Computed values

When Ge₂O₆SnTi (No. 123) is calculated with mBJ (remark: doubtful), the mean electron effective mass is 0.49 m_e.

We ran PBEsol on AlInN₄Sc₂ (No. 160) (30% unlike-species pairs, R3m ordering) and found that its mean electron effective mass is 0.54 m_e.